| formula | space group | case | theory | result |
|---|---|---|---|---|
| Fe<sub>5</sub>Zr | F-43m, no. 216 | at a pressure of 5 GPa | OFR2 | electronic density of states near the Fermi level (within about 0.2 eV) 0.640 states/eV per atom; spin polarisation near the Fermi level -19.12 %; maximum spin magnetic moment on a single atom 2.916 μB |
| YAu2Ge2 | I4/mmm | at 3 GPa | HSEsol | electronic density of states near the Fermi level (within about 0.2 eV) 0.168 states/eV per atom |